DFT (PBEsol) gives neutral In(Co) in CoCuIn₂ [P6/mmm] (36-atom host supercell, chemical potentials taken from the elemental phases) an energy of formation of 0.52 eV.
SevenNet-l3i5 (machine-learned potential) gives a neutral Ba vacancy in Ba2Ag3Al4Sn [P-4m2] (30-atom cell, from the pure elements) an energy of formation of 2.69 eV.
PET-OMat-S (machine-learned potential) gives a neutral K interstitial in K2MgCoH6 [P-3] (30-atom cell, from the pure elements) an energy of formation of 1.83 eV.
PET-OMat-S (machine-learned potential) predicts that neutral Ta(V) in Ta₂VFe₃ [R3̄m] (24-atom host supercell, chemical potentials taken from the elemental phases) has an energy of formation of 0.71 eV.
DFT (PBEsol) gives a neutral Te-on-Ga antisite in In3Ga2Te5 [C2/m] (30-atom cell, from the pure elements) an energy of formation of 0.75 eV.
r2SCAN meta-GGA predicts that neutral V(Ag) (site 3 of 3) in Ba₂Ag₄SnGe₃ [P4̄m2] (40-atom host supercell, chemical potentials taken from the elemental phases) has an energy of formation of 0.55 eV.
r2SCAN meta-GGA predicts that neutral Ge(Ti) (14-fold site) in Ti₅Ge₂Si [Fmmm] (32-atom host supercell, chemical potentials taken from the elemental phases) has an energy of formation of 2.13 eV.
r2SCAN+SOC predicts that neutral Hᵢ in Zr₂Ta₂WC₅ [C2/m] (30-atom host supercell, chemical potentials taken from the elemental phases) (remark: doubtful: it includes the strain energy of another functional's geometry) has an energy of formation of 1.85 eV.
MACE-MPA-0 (machine-learned potential) predicts that neutral Pt(In) in Hf₆PtIn₂ [P6̄2m] (27-atom host supercell, chemical potentials taken from the elemental phases) has an energy of formation of -1.66 eV.
HSE06 hybrid DFT predicts that a neutral Bi vacancy (site 1 of 2) in LaBi2AlO6 [R3] (30-atom cell, from the pure elements) (remark: doubtful: it includes the strain energy of another functional's geometry) has an energy of formation of 5.04 eV.
r2SCAN meta-GGA gives neutral Ge(Ag) in Y₂AgGe₂ [P4/mbm] (30-atom host supercell, chemical potentials taken from the elemental phases) (remark: doubtful) an energy of formation of 0.05 eV.
PBEsol+D3 predicts that a neutral P vacancy (site 3 of 4) in InGa6P7 [P1] (28-atom cell, from the pure elements) (remark: doubtful: it includes the strain energy of another functional's geometry) has an energy of formation of 3.55 eV.
r2SCAN meta-GGA gives neutral La(Pt) (next to 1 Ir and 6 La) in La₆IrCoPt₂ [R3] (30-atom host supercell, chemical potentials taken from the elemental phases) an energy of formation of 3.51 eV.
DFT (PBEsol) predicts that neutral Co(Nb) in Nb₃Co [Pm3̄n] (Nb-rich environment, 32 atoms per supercell) has an energy of formation of 0.75 eV.
DFT (PBEsol) predicts that neutral V(Sn) (site 3 of 6) in Sn₆Ge₃Si [Cm] (30-atom host supercell, chemical potentials taken from the elemental phases) has an energy of formation of 1.12 eV.
GAM predicts that a neutral Ag interstitial in Ag5Cu2 [C2/m] (35-atom cell, Cu-rich) (remark: doubtful: it includes the strain energy of another functional's geometry) has an energy of formation of 4.51 eV.
r2SCAN meta-GGA gives neutral Ga(In) (site 4 of 4) in In₄GaAl₂As₇ [R3m] (42-atom host supercell, chemical potentials taken from the elemental phases) an energy of formation of -0.18 eV.
HSE06 hybrid DFT predicts that neutral Pb(Se) in Pb₇S₅Se₂ [I4/mmm] (28-atom host supercell, chemical potentials taken from the elemental phases) (remark: doubtful: it includes the strain energy of another functional's geometry) has an energy of formation of 2.31 eV.
DFT (PBEsol) gives neutral V(Ag) (next to 8 Ag and 4 Au) in AuAg₂ [I4₁/amd] (Ag-rich environment, 24 atoms per supercell) (remark: doubtful: it relaxed to a cell whose proportions differ from the given one's by over 8%) an energy of formation of 0.93 eV.
PET-MAD-S 1.6 (machine-learned potential) predicts that a neutral Pt vacancy in Mo6PtGa [Pm-3] (32-atom cell, from the pure elements) has an energy of formation of 4.08 eV.
DFT (PBEsol) predicts that neutral Pt(Fe) (site 3 of 3) in Fe₁₄CoPt [Pm3̄m] (32-atom host supercell, chemical potentials taken from the elemental phases) has an energy of formation of -0.06 eV.
rSCAN predicts that neutral V(O) (site 1 of 4) in AsNbO₄ [Pc] (24-atom host supercell, chemical potentials taken from the elemental phases) (remark: doubtful: it includes the strain energy of another functional's geometry) has an energy of formation of 4.26 eV.
r2SCAN+rVV10 predicts that neutral V(Cd) in CsLaCdTe₃ [Cmcm] (36-atom host supercell, chemical potentials taken from the elemental phases) (remark: doubtful: it includes the strain energy of another functional's geometry) has an energy of formation of 2.49 eV.
HSE06 hybrid DFT predicts that neutral V(Sn) in SrAg₆Sn₂ [P4/mmm] (36-atom host supercell, chemical potentials taken from the elemental phases) (remark: doubtful: it includes the strain energy of another functional's geometry) has an energy of formation of 1.20 eV.
r2SCAN+SOC gives neutral Arᵢ in Sr₃Ag₈Sn [Cm] (36-atom host supercell, chemical potentials taken from the elemental phases) (remark: doubtful: it includes the strain energy of another functional's geometry) an energy of formation of 3.16 eV.
DFT-LDA gives a neutral Se vacancy (site 3 of 3) in a sheet of Zr2Se3Te (24-atom cell, from the pure elements) (remark: doubtful: it includes the strain energy of another functional's geometry) an energy of formation of 2.53 eV.
PET-OMat-S+D3(BJ) (machine-learned potential) predicts that neutral V(Ga) in TaNiGa [F4̄3m] (24-atom host supercell, chemical potentials taken from the elemental phases) has an energy of formation of 4.46 eV.
r2SCAN meta-GGA gives neutral V(Si) (site 4 of 4) in Ge₃Si [Pm] (Si-rich environment, 64 atoms per supercell) (remark: doubtful) an energy of formation of 3.05 eV.
DFT (PBEsol) gives neutral V(Ba) (14-fold site) in Ba₅Pd₂Bi [Fmmm] (32-atom host supercell, chemical potentials taken from the elemental phases) an energy of formation of 0.53 eV.
r2SCAN+D3(BJ)-ATM predicts that a neutral Sb vacancy (site 4 of 5) in In7P2Sb5 [P1] (28-atom cell, from the pure elements) has an energy of formation of 2.44 eV.
TM gives a neutral In-on-Al antisite (site 1 of 2) in Sc2InAl2N5 [Imm2] (50-atom cell, from the pure elements) (remark: doubtful: it includes the strain energy of another functional's geometry) an energy of formation of 3.10 eV.
DFT (PBEsol) gives neutral Oᵢ in LaFe₃Ge₂ [P6₃/mmc] (36-atom host supercell, chemical potentials taken from the elemental phases) (remark: doubtful: the cell isn't fully relaxed) an energy of formation of -2.77 eV.